At the SevenNet-0+D3(BJ) (machine-learned potential) level, monoclinic Ti3Ni3PtBi4 (No. 8) shows a heat of formation of -0.3 eV/atom.
At the mBEEF level, trigonal NaLiTa2S4 (No. 164) (remark: doubtful: it includes the strain energy of another functional's geometry) shows a heat of formation of -1.3 eV/atom.
According to r²SCAN+SOC, rhombohedral Sc2BiS (No. 166) has a heat of formation of -1.4 eV/atom.
At the SCAN level, Y4S3O4 (Amm2) (remark: doubtful: it includes the strain energy of another functional's geometry) shows a heat of formation of -3.3 eV/atom.
At the rev-vdW-DF2 level, orthorhombic HfTiBi (No. 62) (remark: doubtful: it includes the strain energy of another functional's geometry) shows a heat of formation of -0.1 eV/atom.
At the r2SCAN meta-GGA level, monoclinic LaBiO3 (No. 14) shows a heat of formation of -2.4 eV/atom.
According to r2SCAN meta-GGA, TiWRu6Al4 (Pmmm) has a heat of formation of -0.7 eV/atom.
According to MS-PBEl, Mg5HfAg4 (P4/mmm) (remark: doubtful: it includes the strain energy of another functional's geometry) has a heat of formation of -0.2 eV/atom.
According to DFT (PBEsol), monoclinic PtSn2 (No. 14) has a heat of formation of -0.5 eV/atom.
At the r2SCAN meta-GGA level, monoclinic Ba2IrCuS5O (No. 8) (remark: doubtful: it includes the strain energy of another functional's geometry) shows a heat of formation of -1.1 eV/atom.
According to DFT (PBEsol), monoclinic PtCd3Ag (No. 8) has a heat of formation of -0.2 eV/atom.
According to PET-OMat-S (machine-learned potential), trigonal Ta2WCo9 (No. 164) has a heat of formation of -0.2 eV/atom.
At the r²SCAN+D4 level, a sheet of Ga2Te5 (C2/m) (1 layer) shows a heat of formation of -0.2 eV/atom.
At the MACE-MPA-0 (machine-learned potential) level, triclinic V9Te8 (No. 1) shows a heat of formation of -0.3 eV/atom.
According to DFT (PBEsol), rhombohedral Hf6Nb6Sn3Si (No. 148) has a heat of formation of -0.3 eV/atom.
At the HSE06 hybrid DFT level, Ba2Mg2PbGe (Imma) shows a heat of formation of -0.6 eV/atom.
At the optB86b-vdW level, cubic MgLaAgIn (No. 216) (remark: doubtful: it includes the strain energy of another functional's geometry) shows a heat of formation of -0.4 eV/atom.
According to DFT (PBEsol), Cr2Al (P-3m1) has a heat of formation of -0.1 eV/atom. Experimentally, Cr2Al (C11, I4/mmm) has a formation enthalpy of -32.7 kJ/mol, or -0.113 eV/atom.
According to DFT (PBEsol), monoclinic Au8CuSn2 (No. 12) has a heat of formation of 0.0 eV/atom.
According to r2SCAN meta-GGA, rhombohedral KBr3 (No. 166) has a heat of formation of -1.1 eV/atom.
According to DFT (PBEsol), triclinic Co4Pd3Pt3Ni2 (No. 1) has a heat of formation of 0.0 eV/atom.
According to r²SCAN+rVV10, tetragonal Rh8Co (No. 139) (remark: not the ground state; doubtful: it includes the strain energy of another functional's geometry) has a heat of formation of 0.0 eV/atom.
At the SevenNet-l3i5+D3(BJ) (machine-learned potential) level, a sheet of PbMn2I6 (C2/m) (1 layer) shows a heat of formation of -0.7 eV/atom.
According to r2SCAN meta-GGA, Pd5Au4Bi (P4/mmm) has a heat of formation of -0.1 eV/atom.